DFT results

Within r2SCAN meta-GGA, Bi on Ti's site in anatase TiO2 in I41/amd is found to have a Bader charge of the Bi atom (defect charge +1) of 2.75 e and a Bader charge of the Bi atom (defect charge -1) of 2.12 e.
the Bi adatom defect in free-standing monolayer GaSe was studied in HSE06 hybrid DFT (remark: such sites, shapes and spins missed their lab check), where its Bader charge of the Bi atom (charge -2) equals 0.30 e.